crystal  symmetry  system  theory  remark  result
3C-SiC  F-43m, no. 216  +3% biaxial strain parallel to (001)  PET-OMat-S (machine-learned potential)  -  elastic strain energy 23.30 meV per atom; mean in-plane stress σ∥ (positive = tensile) 11.41 GPa
WTiO4  Cmmm  +2% uniaxial strain along [010]  PET-MAD-S 1.6 (machine-learned potential)  -  elastic strain energy 5.646 meV per atom; σ (uniaxial, tension positive) 8.256 GPa
MgCu2SnTe4  I-4, no. 82  -1% uniaxial strain parallel to [001]  PBEsol  -  elastic strain energy 0.300 meV per atom; σ (uniaxial, tension positive) -0.304 GPa
HfSnO4  Cmmm, no. 65  -0.8% biaxial strain parallel to (100)  PET-OMat-S (machine-learned potential)  -  elastic strain energy 2.589 meV per atom; mean in-plane stress σ∥ (positive = tensile) -4.158 GPa
Pt3S4Se2  P-3m1, no. 164  -1.5% biaxial strain parallel to (0001)  LDA  doubtful: it includes the strain energy of another functional's geometry  elastic strain energy -9.462 meV per atom
Ge3Si  C2/m, no. 12  under biaxial strain of -3% in the (001) plane, other dimensions fixed  PBE  -  elastic strain energy 23.07 meV per atom; mean in-plane stress σ∥ (positive = tensile) -5.707 GPa
Co2Cu3Al2  R3m  -1% biaxial strain in the (0001) plane  PET-OMat-S (machine-learned potential)  -  elastic strain energy 1.992 meV per atom; mean in-plane stress σ∥ (positive = tensile) -2.673 GPa
CdZnAsI  R3m  -2% biaxial strain in the (0001) plane  PET-OMAD-S (machine-learned potential)  -  elastic strain energy 7.935 meV per atom; mean in-plane stress σ∥ (positive = tensile) -2.193 GPa
MnO  R-3m, no. 166  -1% biaxial strain parallel to (0001)  rigid-ion Morse (force field)  doubtful  elastic strain energy 1.775 meV per atom; mean in-plane stress σ∥ (positive = tensile) -2.636 GPa
TiWAs2  Imm2, no. 44  under biaxial strain of +1% in the (010) plane, other dimensions fixed  optB88-vdW  -  elastic strain energy 3.475 meV per atom; mean in-plane stress σ∥ (positive = tensile) 3.253 GPa
Nb5Ge3  I4/mcm, no. 140  -2% biaxial strain parallel to (001)  MACE-MPA-0 (machine-learned potential)  -  elastic strain energy 15.94 meV per atom; mean in-plane stress σ∥ (positive = tensile) -7.818 GPa
CaMgPt6O8  Pm-3, no. 200  +2% biaxial strain parallel to (110)  PBE  -  elastic strain energy 4.897 meV per atom; mean in-plane stress σ∥ (positive = tensile) 3.335 GPa
SrPbTi2O6  I-42m, no. 121  +3% uniaxial strain parallel to [001]  r²SCAN  -  elastic strain energy 7.479 meV per atom; σ (uniaxial, tension positive) 6.381 GPa
Ge2BiSbTe5  R3m  +3% shear strain between [11-20] and [0001]  optB88-vdW  -  elastic strain energy 0.870 meV per atom; σ_shear 0.260 GPa
Fe3Co8Pd  P2/m, no. 10  +2% biaxial strain parallel to (010)  PET-OMat-S (machine-learned potential)  -  elastic strain energy 3.780 meV per atom; mean in-plane stress σ∥ (positive = tensile) 2.343 GPa
rhombohedral BaTiO3  R3m  +2% uniaxial strain along [0001]  PET-OMat-S (machine-learned potential)  -  elastic strain energy 2.976 meV per atom; σ (uniaxial, tension positive) 3.418 GPa
HfZrO4  Pmmn, no. 59  -0.75% biaxial strain parallel to (001)  PBEsol  -  elastic strain energy 2.535 meV per atom; mean in-plane stress σ∥ (positive = tensile) -4.559 GPa
RuO4  P-43n  +2.4% biaxial strain in the (111) plane, other dimensions held  PET-MAD-S 1.6+D3(BJ) (machine-learned potential)  -  elastic strain energy 1.360 meV per atom; mean in-plane stress σ∥ (positive = tensile) 0.558 GPa
MnP-type NiSi  Pnma, no. 62  -0.8% biaxial strain parallel to (001)  PET-OMat-S (machine-learned potential)  -  elastic strain energy 1.286 meV per atom; mean in-plane stress σ∥ (positive = tensile) -2.165 GPa
Pb2FeNbO6  P4/mmm  +1.6% biaxial strain in the (001) plane  MACE-MPA-0 (machine-learned potential)  -  elastic strain energy 5.891 meV per atom; mean in-plane stress σ∥ (positive = tensile) 4.297 GPa
HfMoN2  P-6m2, no. 187  +1.5% [11-20]/[1-100] shear strain  PBEsol  doubtful  elastic strain energy 0.364 meV per atom
hcp Y  P63/mmc  +1.5% uniaxial strain along [11-20]  PET-OMat-S (machine-learned potential)  -  elastic strain energy 1.133 meV per atom; σ (uniaxial, tension positive) 0.719 GPa
CaZrSi2  Amm2, no. 38  +2% biaxial strain parallel to (001)  PET-OMat-S (machine-learned potential)  -  elastic strain energy 9.816 meV per atom; mean in-plane stress σ∥ (positive = tensile) 3.782 GPa
η-AuSn4  Ccce, no. 68  -1.5% biaxial strain parallel to (001)  PBEsol  doubtful  elastic strain energy 4.137 meV per atom